According to transition-state theory on rev-vdW-DF2//r2SCAN+rVV10 (no better than guessing on published processes), the initial uptake of tricarbonyl(trimethylenemethane)ruthenium after the inhibitor HCOOH (100 Pa; a full layer wherever it stays) on adsorbate-free TiN(100) versus a-Si3N4 with coverages of 4.3 NH2 nm⁻² and 4.3 NH nm⁻² (partial pressure of the precursor: 10 Pa) (remark: this method missed its lab check on sticking probabilities; first steps on ideal surfaces, not a film's selectivity; one patch of a glass that a learned potential made; the limits are for a further step that takes 1 s or no time; the slab has a lower form; this approach missed its lab check on selectivity; uptake on Si3N4 is rough; uptake on TiN(100) is rough) has a lower limit of log10 of the uptake rate on TiN(100) over that on Si3N4 at 150 °C of -12.1, a lower limit of log10 of the uptake rate on TiN(100) over that on Si3N4 at 250 °C of -9.8, a lower limit of log10 of the uptake rate on TiN(100) over that on Si3N4 at 350 °C of -8.2, an upper limit of log10 of the uptake rate on TiN(100) over that on Si3N4 at 150 °C of -2.7, an upper limit of log10 of the uptake rate on TiN(100) over that on Si3N4 at 250 °C of -0.8 and an upper limit of log10 of the uptake rate on TiN(100) over that on Si3N4 at 350 °C of -0.7.